First-principles data

Q: What does PBEsol give for a neutral Ni vacancy (site 4 of 5) in PtNi5GeSi5 in Pm (24-atom cell)?
A: The density of states N(E) averaged over approximately E_F ± 0.4 eV is 0.309 states/eV per atom.

Task: estimate the PBEsol result for Ta3Pd2 in I4/mmm.
Answer: density of states N(E) averaged over approximately E_F ± 0.4 eV 0.727 states/eV per atom

Task: estimate the HSE06 result for trigonal PtRh2 in P-3m1.
Answer: density of states N(E) averaged over approximately E_F ± 0.4 eV 1.047 states/eV per atom

Task: estimate the MVS result for Zr replacing Al (6-fold site) in delta-Al3Pd2 in P-3m1 (dopant: Zr, 3.7%).
Answer: density of states N(E) averaged over approximately E_F ± 0.4 eV 0.235 states/eV per atom

Task: estimate the r²SCAN+rVV10 result for Ag9ZnIn2 in P4/mmm.
Answer: density of states N(E) averaged over approximately E_F ± 0.4 eV 0.274 states/eV per atom

Q: What does r2SCAN give for Mg5CdLa8Ge2 in I4/mmm?
A: The density of states N(E) averaged over approximately E_F ± 0.4 eV is 0.887 states/eV per atom and the enthalpy of mixing ΔH_mix from the P4/mmm end members Mg3La4Ge and Cd3La4Ge is 0.454 meV per atom.

Q: What does LDA give for CrPd3Au2 in P2/m?
A: The density of states N(E) averaged over approximately E_F ± 0.4 eV is 0.889 states/eV per atom and the largest on-site spin moment is 3.067 μB.

Q: What does r²SCAN+SOC give for Ga replacing Sn in tetragonal SnMg2SrSi in I4mm (sublattice concentration 1/5)?
A: The density of states N(E) averaged over approximately E_F ± 0.4 eV is 0.293 states/eV per atom.

Q: What does PBEsol give for Si replacing S (site 3 of 3) in enargite-type Cu3SbS4 (sublattice concentration 1/16)?
A: The density of states N(E) averaged over approximately E_F ± 0.4 eV is 0.395 states/eV per atom.

Task: estimate the r2SCAN result for Cd replacing Al in hexagonal Al2Pt3Mg3 in P63/mcm (sublattice concentration 1/8).
Answer: density of states N(E) averaged over approximately E_F ± 0.4 eV 0.357 states/eV per atom

Task: estimate the PBEsol result for La replacing Dy in cubic CdNi4Dy in F-43m (sublattice concentration 1/4) (remark: not the ground state; doubtful).
Answer: density of states N(E) averaged over approximately E_F ± 0.4 eV 1.473 states/eV per atom and near-E_F spin polarization -47.30 %

Q: What does r2SCAN give for Se replacing S (site 3 of 3) in monoclinic GaAg2S3 in Cc (sublattice concentration 1/24)?
A: The density of states N(E) averaged over approximately E_F ± 0.4 eV is 0.514 states/eV per atom.